DFT results

Q: What does HSE06 give for an O vacancy next to 2 substitutional N on 2 neighboring O sites, near the interface of amorphous SiO2 on amorphous InGaZnO4 (distance from interface 1 into the amorphous InGaZnO4: 2.2 Å) (remark: one site in one model; this method missed its lab check)?
A: The E_t − E_v (+2/+1), a-InGaZnO4 is 1.33 eV.

Q: What does HSE06 give for an O vacancy with added N near the interface of amorphous Al2O3 on amorphous InGaZnO4 (1.5 Å into the amorphous InGaZnO4 from interface 1) (remark: one site in one model; a metastable level; the glass itself may hold the carrier; the defect moves or rebonds away from this site; a nearby site is lower; a lower state of another sort isn't counted; includes a wider rearrangement of the stack; this method missed its lab check)?
A: The E_t − E_v (+4/+3), a-InGaZnO4 is 2.26 eV.